Calculated properties

compound & symmetry & system & functional & remark & highest zone-center phonon frequency [cm⁻¹] \\
\hline
In2GaAsPSb & Cm, monoclinic & - & r²SCAN & without LO-TO splitting & 339 \\
Hf4RhZn & P4/mmm, tetragonal & under biaxial strain of +1% in the (001) plane & r²SCAN & without LO-TO splitting & 175 \\
AgBrCl & P21/m, monoclinic & uniaxially strained by +2% along [010] & r2SCAN+D3(BJ) & without LO-TO splitting & 236 \\
LaFClI & R3m, rhombohedral & under biaxial strain of -0.75% in the (0001) plane & rVV10 & without LO-TO splitting & 311 \\